[DFT-r2SCAN] amorphous phase of InGaZnO4 (3 K/ps quench), O atom (bonded to 1 In, 1 Ga and 2 Zn; 3.85 Å from the defect) at interstitial H (charge -1; as H on metal; nearest metals Zn at 1.6 Å, Ga at 2.0 Å, Zn at 2.2 Å, Zn at 2.8 Å and Ga at 2.9 Å) (remark: such values missed their lab check; a learned potential made the glass; usually not the lowest form at this charge): electric quadrupole coupling constant C_Q of the O-17 nucleus = -2.48 MHz, η (EFG) = 0.51